PBEsol predicts that a (10-10) slab of MgScCu2 [P6_3/mmc] (7.6 Å film) has a workfunction of 3.84 eV.
r2SCAN+SOC predicts that the (100) surface of CaMgIn [P4/nmm] (17.8 Å film) has a workfunction of 3.29 eV.
r2SCAN predicts that a (110) slab of MgZrPdZn [F-43m] (18.3 Å film) has a workfunction of 3.90 eV.
rev-vdW-DF2 predicts that a (101) slab of YAg8 [I4/mmm] (7.6 Å film) has a workfunction of 4.23 eV.
HSE06 predicts that the (10-10) surface of Ti6CoS2 [P-62m] (5.8 Å film) has a workfunction of 3.88 eV.
rMS-RPBEl gives a (001) slab of ZrBi [P4/nmm] (12.5 Å film) a workfunction of 4.22 eV.
HSE03 predicts that a (10-10) slab of Y3Cu2In3 [P-62m] (19.4 Å film) has a workfunction of 3.43 eV.
HSEsol predicts that a (10-10) slab of Ca2Pd6As3 [P-62m] (6.3 Å film) has a workfunction of 3.89 eV.
r2SCAN gives a slab model of the (001) surface of CaPtH4 (about 10 Å thick (on the ordered crystal's own axes), with Br for the outermost H) (remark: doubtful) a workfunction of 3.44 eV.
PBEsol gives a (110) slab of NiAlP [F-43m] (7.7 Å film) a workfunction of 4.51 eV.
HSE06 gives a (100) slab of Ti4MoN4 [I4/m] (6.6 Å film) a workfunction of 2.85 eV.
HSEsol predicts that a (110) slab of Mg3Y2 [P4/mmm] (7.9 Å film) has a workfunction of 3.68 eV.
PBEsol predicts that a (010) film of Y2ScRh3 (about 14 Å thick ({110} on the underlying cubic axes)) has a workfunction of 3.48 eV.
When Au (phase not stated) is measured, the work function is 5.1 eV (measured in UHV). LDA predicts that a (11-20) slab of hcp gold (7.2 Å film) (remark: doubtful: the k-mesh, or the interpolation on it, may be too coarse) has a workfunction of 5.36 eV.
SCAN+rVV10 predicts that a (110) slab of Zr4NiZn3 [P4/mmm] (11.5 Å film) has a workfunction of 4.14 eV.
rev-vdW-DF2 gives a (110) slab of PtPd3P [C2/m] (10.6 Å film) a workfunction of 4.94 eV.
MS0 predicts that a (001) film of Sr3Rh4Zn2 (about 8 Å thick (on the ordered crystal's own axes), with Pt for the outermost Rh) has a workfunction of 2.84 eV.
HSE06 predicts that a (001) slab of Cu2Al [I4_1/amd] (16.7 Å film) has a workfunction of 4.51 eV.
BEEF-vdW gives a (100) slab of TaW5 [C2/m] (4.8 Å film) a workfunction of 4.41 eV.
MS1 predicts that a (10-10) slab of heazlewoodite-type trinickel diselenide (5.1 Å film) has a workfunction of 4.82 eV.
r2SCAN+rVV10 gives the (100) surface of V7Cr [I4/mmm] (6.2 Å film) a workfunction of 4.99 eV.
HSE06 predicts that a (10-10) slab of CoPdSb2 [P-3m1] (6.8 Å film) has a workfunction of 4.57 eV.
r2SCAN predicts that the (101) surface of ZrCo2Ni4 [I4/mmm] (11.0 Å film) has a workfunction of 4.75 eV.
HISS predicts that a (110) slab of ScHfZn2 [Fm-3m] (9.3 Å film) has a workfunction of 4.13 eV.
HISS gives the (11-20) surface of ZrAuGa [P-6m2] (8.7 Å film) a workfunction of 4.44 eV.
PBEsol gives a (100) film of BaYb2NiO5 (about 7 Å thick, with Co for the outermost Ni) a workfunction of 3.13 eV.
PBEsol predicts that a (001) slab of SrLaSi3 [Cmcm] (14.1 Å film) has a workfunction of 3.15 eV.
SOGGA predicts that a (10-11) slab of Ir3Zn2 [R-3m] (7.1 Å film) has a workfunction of 4.88 eV.
LDA+U predicts that a (11-20) slab of TbPtP [P-6m2] (4.1 Å film) has a workfunction of 4.13 eV.
MS-B86bl gives a (11-20) slab of BaLa3 [R-3m] (11.2 Å film) a workfunction of 2.37 eV.
r2SCAN+rVV10+SOC predicts that a (10-10) slab of MgYAl4 [P-3m1] (4.8 Å film) has a workfunction of 3.60 eV.
HISS gives a (0001) slab of Ta3Te4 [P6_3/m] (8.9 Å film) a workfunction of 4.42 eV.